Computed values

1. α-quartz silicon(IV) oxide, nearest-neighbor Mg_Si–N_O pair, charge +2, spin 1/2, about C1 symmetry, nucleus: Si with 4 O at 1.60 to 1.69 Å, 2.65 Å from the atom with the most spin: PBEsol on HSE06 geometries net spin on the atom (in its Voronoi cell) 0.026 electrons
2. gaseous GaBr3(C2H4)⁻, doublet, anion of: tribromo(ethylene)gallium: ωB97X-D3(BJ) Hirshfeld charge on the Ga atom 0.30 e, Hirshfeld charge on each Br atom -0.33 e, Hirshfeld charge on the ethylene ligand -0.29 e, Hirshfeld spin population on the Ga atom 0.08, Hirshfeld spin population on each Br atom 0.01, Hirshfeld spin population on the ethylene ligand 0.87
3. Mg(O2CH) + rearranged O2CH⁺ + 2e⁻ channel in the electron ionization of gas-phase Mg(O2CH)2: r2SCAN-D4//ωB97X-D3(BJ) (remark: not checked against measurements) thermochemical threshold energy at 0 K 13.08 eV
4. ZB gallium monoarsenide, Va_Ga, charge -1, spin 1, about C3v symmetry, nucleus: Ga with 4 As at 2.43 to 2.48 Å, 4.58 Å from the atom with the most spin, mean of 3 alike: PBEsol on HSE06 geometries (remark: probably depends on the cell's size; the isotropic part lacks core polarization) isotropic ⁶⁹Ga hyperfine coupling a 4.92 MHz, axial ⁶⁹Ga hyperfine coupling b (A∥ = a + 2b) 1.28 MHz
5. 4H-carborundum, nearest-neighbor B_Si–C_i pair, 4H polytype, charge state +1, point group Cs: HSE06 at r2SCAN's lattice bond length B-C (the shortest at the defect) 1.459 Å
6. clean Ru(0001), tricarbonyl(2,3-dimethylbutadiene)ruthenium adsorbed on a full inhibitor layer of aniline (bound by aniline → C6H6N* + ½ H2; 1.9 per nm²), lateral cell area: 1.57 nm²: r2SCAN+rVV10 (remark: not checked against measurements; it binds more strongly between the inhibitors) molecular adsorption energy (negative if bound) -0.89 eV
7. clean W(110), reaction Mo(CO)6 → Mo(CO)5* + CO* at a full inhibitor layer of butyltrihydroxysilane (bound by Si(nBu)(OH)3 → SiC4H11O3* + ½ H2; 5.4 per nm²), 1.48 nm² slab cell, gas phase at 10 Pa: transition-state theory on optB88-vdW//r2SCAN+rVV10 (remark: not checked against measurements; a structure isn't fully relaxed; from a constrained structure, not a true saddle; the final products' energy is unknown; the inhibitors move aside, over an unknown barrier; with estimated vibrations) log10 of the net rate per site in s⁻¹, ignoring competing reactions (150 °C) -98.8, log10 of the net rate per site in s⁻¹, ignoring competing reactions (250 °C) -80.4, log10 of the net rate per site in s⁻¹, ignoring competing reactions (350 °C) -67.9
8. fragmentation of an isolated MoO(NH2)2 molecule into MoO(NH2)⁻ and NH2 upon electron attachment: r2SCAN-D4//ωB97X-D3(BJ) (remark: not checked against measurements; a ground state's spin is unsure) thermochemical threshold energy at 0 K 2.76 eV
9. ordered In0.125Al0.875N (No. 8), Ru_In, alloy with an ordered atomic arrangement: r2SCAN with HSE06 band edges (remark: a charge may not be stable) lowest stable charge -2 e
10. BH on Mo(110), simulation cell of 1.12 nm² in the surface plane: optB88-vdW//rev-vdW-DF2 (remark: lies above a mixture of thinner and denser layers in rev-vdW-DF2) mean formation energy per adsorbate (2.7 per nm², against BH3(g) and H2(g)) -1.79 eV, mean formation energy per adsorbate (15.2 per nm², against BH3(g) and H2(g)) -1.65 eV
11. molybdenum monophosphide (No. 187), neutral Va_Mo: r2SCAN (remark: not checked against measurements) formation energy (against bulk Mo) 2.31 eV
12. dissociation of AlH(N(CH3)3)* into Al(N(CH3)3)* and H* on Al/Ir-terminated IrAl(110): harmonic transition-state theory on RPBE//rev-vdW-DF2 log10 of the backward rate constant in s⁻¹ (300 °C, per site at unit coverages) 9.5
13. hydrogenated amorphous silicon carbonitride (a-SiCN:H, 39 at.% H, Si36N22C28H54 cell), one H2 molecule, TS, bottleneck of a single cell, ring of 13 Si + 10 C + 3 N, center 1.99 Å from nearest unperturbed host atom, min. contact H–H 2.13 Å: r2SCAN+rVV10 (remark: the glass is a bond-switching model) Bader charge of the molecule -0.01 e, bond length in the molecule 0.740 Å, largest displacement of an atom of the glass 0.49 Å, strain energy of the glass 0.07 eV
14. amorphous InGaZnO_x (In/Ga/Zn molar ratio 1/3/2), Ga atom (bonded to 5 O; 3.29 Å from the defect) at an O vacancy holding two H (charge 0; as two H on metals; the missing O was bonded to 1 In, 1 Ga and 2 Zn; nearest metals Zn at 1.7 Å, Ga at 1.9 Å, Zn at 2.3 Å, In at 2.4 Å and Zn at 3.5 Å): LAK on r2SCAN geometries (remark: such values missed their lab check; a learned potential made the glass) quadrupole coupling C_Q of ⁷¹Ga 9.0 MHz
15. wurtzite AlN(0001) capacitor with short-circuited Ni(111) electrodes, film: 8 cation layers, single domain, electrodes: FCC Ni strained to film, interfaces: abrupt, layer numbering: ascending in the direction of P: r2SCAN+rVV10 (remark: not checked against measurements) mean cation Bader charge in cation plane 7 2.40 e, mean cation Bader charge in cation plane 8 2.31 e
16. SF4 adsorbed on the clean, buckled-dimer Si(100)-p(2×2) surface, coverage 0.85 per nm², reacted: split into SF (on Si) and 3 × F (on Si), 3 S-F bonds opened: RPBE-D3//r2SCAN+rVV10 (remark: the same calculation in r2SCAN+rVV10 missed its lab check; other products may be lower) reactive adsorption energy from the gas (negative if exothermic) -7.97 eV
17. an isolated pair of neutral C and Kr atoms, lowest electronic state found, relative to the separate atoms: scalar-relativistic ωB97M-V (remark: not checked against measurements) interaction energy (0.9 Å apart) 72.09 eV, interaction energy (1 Å apart) 44.91 eV, interaction energy (1.1 Å apart) 27.95 eV, interaction energy (1.2 Å apart) 17.47 eV, interaction energy (1.3 Å apart) 11.02 eV, interaction energy (1.4 Å apart) 7.034 eV
18. amorphous In-Ga-Zn oxide (In:Ga:Zn = 4:2:3), O atom (neighbours Ga at 1.84 Å (which has 4 O), Ga at 1.84 Å (4 O), In at 2.20 Å (6 O)), defect-free, quenched sample 3, 1 eV broadening, energy scale calibrated to ZnO's measured peak: LAK with a full core hole on r2SCAN geometries (remark: such values missed their lab check; a learned potential made the glass) onset of the O K-edge absorption (where the cross-section reaches 0.25 Mb) 532.64 eV, centroid of the O K-edge absorption (over 528 to 548 eV) 538.42 eV, peak energy of the O K-edge absorption (1st of 3 peaks) 535.3 eV, peak energy of the O K-edge absorption (2nd of 3 peaks) 537.6 eV, peak energy of the O K-edge absorption (3rd of 3 peaks) 545.7 eV
19. CH3C/RuSi(110), CsCl-type, Ru/Si-terminated surface, simulation cell of 0.97 nm² in the surface plane: optB88-vdW//rev-vdW-DF2 (remark: not checked against measurements) mean formation energy per adsorbate (1.0 per nm², against CH4(g) and H2(g)) 1.91 eV, mean formation energy per adsorbate (2.1 per nm², against CH4(g) and H2(g)) 1.85 eV, mean formation energy per adsorbate (3.1 per nm², against CH4(g) and H2(g)) 1.91 eV, mean formation energy per adsorbate (6.2 per nm², against CH4(g) and H2(g)) 1.96 eV, mean formation energy per adsorbate (7.2 per nm², against CH4(g) and H2(g)) 2.00 eV, mean formation energy per adsorbate (8.2 per nm², against CH4(g) and H2(g)) 2.13 eV
20. second transition state in the aqueous cleavage of the Si-N bond of Si(OSiH3)(NH2)2-NHSiH3 (a cluster model of silicon oxynitride) by HF with H3O⁺, 3 further explicit waters, etchant at 1 mol/L, its parts already together, associative path; at this point: 2 H transfers: ωB97M-V/SMD//B3LYP-D4 Si-N Wiberg bond order (bond to the leaving group) 0.79, intrinsic atomic orbital charge on the central Si 1.80 e, intrinsic atomic orbital charge on the leaving N -1.18 e
21. isolated neutral Si–Ba atom pair, lowest electronic state found, relative to the separated-atom limit: scalar-relativistic r2SCAN (remark: not checked against measurements) interaction energy (0.25 Å apart) 8177.1 eV, interaction energy (0.3 Å apart) 5445.4 eV, interaction energy (0.35 Å apart) 3716.1 eV, interaction energy (0.4 Å apart) 2598.7 eV, interaction energy (0.45 Å apart) 1881.2 eV, interaction energy (0.5 Å apart) 1407.4 eV
22. Co(0001) with adsorbed NF3 and no other surface species or termination layer, coverage 1.19 per nm², reacted: split into N (on Co) and 3 × F (on Co), 3 F-N bonds opened: rev-vdW-DF2 (remark: the same calculation in r2SCAN+rVV10 missed its lab check; other products may be lower) reactive adsorption energy from the gas (negative if exothermic) -7.78 eV
23. hydroxylated monoclinic HfO2(-111) surface (2.3 terminal OH/nm², 2.3 bridging OH/nm²), C atom (bonded to 3 H and O; one of 3 alike) of intact adsorbed Si(nPr)(OMe)3, surface coverage 0.76 nm⁻²: r2SCAN ΔSCF on r2SCAN+rVV10 geometries (remark: its lab check passed, but had no case like this) core-level C 1s binding energy (from the vacuum level of the adsorbate-free surface, calibrated to one measured line) 291.28 eV
24. amorphous In-Ga mixed oxide with a molar In-to-Ga ratio of 3:1, O atom (bonded to 2 In and 2 Ga; 3.65 Å from the defect) at an O vacancy (charge 0; the missing O was bonded to 2 In and 1 Ga; nearest metals Ga at 1.6 Å, In at 2.0 Å, In at 2.2 Å, Ga at 3.0 Å and In at 3.5 Å): HSE06 on r2SCAN geometries (remark: such values missed their lab check; a learned potential made the glass) quadrupole coupling C_Q of ¹⁷O 2.04 MHz
25. amorphous InGaZnO_x (In/Ga/Zn molar ratio 5/1/6), In atom (bonded to 4 O and 1 H; to 4 O without the defect; 2.03 Å from the defect) at interstitial H (charge -1; as H on metal; nearest metals Zn at 1.7 Å, In at 2.0 Å, In at 2.6 Å, Zn at 3.0 Å and Ga at 3.1 Å): LAK on r2SCAN geometries (remark: such values missed their lab check, which had only other elements; a learned potential made the glass; usually not the lowest form at this charge) quadrupole coupling C_Q of ¹¹⁵In -388 MHz
26. a-TiO2 with a surface OH coverage of 4.1 per nm², reaction O-H* + Ru(tmm)(CO)3 → O-Ru(CO)3(tmm·H)* (Ru(tmm)(CO)3 = tricarbonyl(trimethylenemethane)ruthenium) at a full inhibitor layer of butylphosphonic acid (bound by BuPO3H2 + OH* → PC4H10O3* + H2O; 3.4 per nm²), less one molecule per cell,, lateral cell area: 1.46 nm²: optB88-vdW//r2SCAN+rVV10 (remark: not checked against measurements; a higher saddle may lie on the way; a lower path may exist; from a constrained structure, not a true saddle; one patch of a glass that a learned potential made; the reference layer relaxed to a lower form) transition-state energy (relative to the separated reactants) 2.07 eV, activation barrier (from the adsorbed state) 2.78 eV, shift of the transition-state energy by the inhibitor (inhibited less uninhibited surface, each at its best site) 1.97 eV
27. the gas-phase dissociative electron attachment e⁻ + InH3(PMe3) → InH2(PMe3)⁻ + H: PBE0-D3(BJ)//ωB97X-D3(BJ) (remark: not checked against measurements) thermochemical threshold energy at 0 K 2.14 eV
28. dissociative attachment process e + BrF5 → F + BrF4⁻ in the gas phase: r2SCAN-D4//ωB97X-D3(BJ) (remark: not checked against measurements) thermochemical threshold energy at 0 K -2.68 eV
29. diamond (carbon), F_C, charge -1, spin 1, about C3v symmetry, nucleus: F with 1 C at 1.33 Å, part of the defect, 2.02 Å from the atom with the most spin: PBEsol on HSE06 geometries (remark: in a test radical the isotropic part was over 25% off the all-electron value) isotropic ¹⁹F hyperfine coupling a -39.7 MHz, axial ¹⁹F hyperfine coupling b (A∥ = a + 2b) -51.9 MHz
30. wurtzite AlN alloyed with Mg and Ta at 4.17% and 2.08% of the cation sites, respectively, relaxed lattice parameters and positions (zero stress), one Al45Mg2TaN48 SQS, no configurational averaging: r2SCAN longitudinal sound speed along c at open circuit 10.51 km/s
31. vacancy of W beside O on Se's site in free-standing monolayer 2H-WSe2: dielectric-dependent range-separated hybrid r2SCAN (remark: such values missed their lab check) transition level above valence band (+1/0) 0.34 eV, transition level below conduction band (+1/0) 2.24 eV, transition level relative to the vacuum level (+1/0) -5.43 eV, transition level above valence band (0/-1) 1.30 eV, transition level below conduction band (0/-1) 1.28 eV, transition level relative to the vacuum level (0/-1) -4.47 eV
32. addition channel of the gas-phase RuOF4 + NH3 reaction leading to Ru(NH2)(OH)F4: PBE0-D3(BJ)//ωB97X-D3(BJ) (remark: not checked against measurements; spin-contaminated) activation enthalpy at 298 K (from separated reactants, singlet path) 121.1 kJ/mol